{"formula": "α-cristobalite SiO2(101) at a hydroxyl coverage of 4.9 nm⁻² (one OH per silanol Si)", "case": "reaction O-Ti(C5Me5)(OMe)2* + H2O → O-Ti(C5Me5)(OH)(OMe)* + MeOH (co-reactant's ligand exchange; following O-H* + Ti(C5Me5)(OMe)3 → O-Ti(C5Me5)(OMe)2* + MeOH; the grafted Ti is bonded to one O of the surface), calculated in a cell of 1.63 square nanometers", "xc": "RPBE//r2SCAN+rVV10", "remark": "not checked against measurements", "adsorption energy prior to reaction (negative values indicate binding) [eV]": -0.29, "reaction energy from separated reactants to separated products [eV]": 0.02, "reaction energy from separated reactants to separated products at the most favorable site found [eV]": -0.14, "ΔE_rxn from separated reactants to products still adsorbed on the surface [eV]": 0.69, "energy required to desorb the gaseous product [eV]": -0.67}